Calculated properties

compound, symmetry, theory, result
Ba2O4PdZn, "C2/c, No. 15", G0W0 with the Bethe-Salpeter equation (from r2SCAN), computed optical gap E_opt from G_0W_0 plus the Bethe-Salpeter equation 1.69 eV; lowest G₀W₀-BSE excitation energy at Q = 0 1.77 eV; lowest singlet exciton binding energy based on G0W0 quasiparticle energies 1.00 eV
strontium hexafluorosilicate, "R-3m, No. 166", G0W0 with the Bethe-Salpeter equation (from r2SCAN), computed optical gap E_opt from G_0W_0 plus the Bethe-Salpeter equation 11.42 eV; lowest G₀W₀-BSE excitation energy at Q = 0 11.42 eV; computed exciton binding energy Eb accounted for in the optical band gap 1.42 eV